Simulation summary

formula  space group  system  functional  remark  result
ZrAlMoN3  I4mm  -  LAK  -  density of states within about 0.4 eV of the Fermi level 0.401 states/eV per atom
KCdSbCl6  P312  (11-20) surface, 3.4 Å film  N12-SX  -  calculated band gap 3.31 eV
monoclinic TaVO4  No. 14  -  PBEsol  -  lowest optical phonon at the zone centre (negative if imaginary) 54.69 cm⁻¹
tetragonal Ni2Pt4CoFe  No. 139  -  PBEsol  -  transverse speed of sound in a polycrystal 2.625 km/s; elastic Debye temperature 371.4 K
Ta3W2Mo  -  (100) film, about 8 Å thick (on the ordered crystal's own axes), with Nb for the outermost W  PBEsol  -  work function 3.75 eV
hexagonal Zn6HfSc2  No. 191  -  PET-OMAD-S (machine-learned potential)  without LO-TO splitting  top optical phonon 238 cm-1
Sn3Ge8Si  Pmm2  In substituting for Sn (next to 2 Si and 2 Sn), 1 in 12  r²SCAN+SOC  doubtful: it includes the strain energy of another functional's geometry  substitution energy 0.00 eV
tetragonal AlGaBeSe4  No. 82  substitutional In on the Al site, 1/8 substitution  vdW-DF-cx  doubtful: it includes the strain energy of another functional's geometry  substitution energy 0.99 eV